First-principles data

[RPBE//rev-vdW-DF2] CH₂C(CH₂)NH on Ni-terminated δ-Ni₂Si(100), indexed with b < a < c (remark: the same calculation in rev-vdW-DF2 missed its lab check): formation energy E_f with respect to gaseous CH₄, NH₃ and H₂ = 4.04 eV
[r2SCAN with spin–orbit coupling] Heusler Cu₂HfAl (remark: not checked against measurements): square of the Drude plasma energy, (ħω_p)² = 33.8 eV²
[r2SCAN+rVV10] gallium-doped tetragonal Hf₀.₅Zr₀.₅O₂ (space group P42/nmc) with Ga on 6.25% of its cation sites and compensating vacancies on 1.56% of its O sites, Hf₁₅Zr₁₅Ga₂O₆₃ SQS supercell, one configuration, matched to the polar phase's (111) plane at 0% biaxial strain, own lowest-energy orientation (remark: this method missed its lab check; the tetragonal cell is distorted, and is tetragonal only on average; linear only in small fields): mean static relative permittivity at constant strain = 49.3, static ε^S33 in the film frame, fourfold axis at ~55° to the film normal = 50.0, smallest principal value of εr^S (static) = 19.1, intermediate principal static dielectric constant at constant strain = 62.0, maximum principal static dielectric constant, strain-clamped = 66.9
[HSE06] Ti-doped 2H-WSe₂ monolayer (free-standing) with Ti replacing W and a neighbouring adsorbed H atom (remark: the same atoms are lower as another defect; such values missed their lab check): charge-state transition level (1−/0) referenced to the VBM = 0.69 eV, charge-state transition level (1−/0) under the CBM = 1.39 eV, ε(0/-1) vs. vacuum = -4.79 eV
[r2SCAN+rVV10] hydroxylated (1̄11) surface of monoclinic HfO₂ with 2.3 terminal OH/nm² and 2.3 bridging OH/nm², band of the skeletal bend at CH bonded to two C (mixed with the C-C stretch of CH bonded to two C; bend of CH bonded to two C; the highest in wavenumber of 3 such; one mode per cell) at the reacting site after the step OH* + aniline → NHPh* + H2O, in-plane cell area of 1.3 nm² (remark: such values missed their lab check in r2SCAN+rVV10; the product may have lower forms): harmonic frequency = 850 cm^-1
[ωB97M-V//ωB97X-D3(BJ)] gaseous IrCp(C2Me2), name: (2-butyne)(cyclopentadienyl)iridium: ΔE for cation relaxation from the neutral equilibrium structure = -0.60 eV
[r2SCAN+rVV10] bare Al(111), N atom (bonded to 2 C and Si, and to Al of the surface) of intact adsorbed SiMe3(NMe2), coverage 0.91 per nm²: r(N-C) = 1.49 Å, r(N-Si) = 1.83 Å, N(adsorbate)-Al(surface) bond distance = 2.22 Å, vertical offset Δz from the highest non-H atom of the pre-adsorption surface = 2.9 Å
[LDA on PBEsol geometries] CoSi (cobalt monosilicide) (No. 198), Co randomly substituted for Si, 12% Si-site defects, equivalent to 6.2 in every 100 lattice sites, spins initialized ferromagnetically: density of states at the Fermi level = 0.77 states/(eV atom)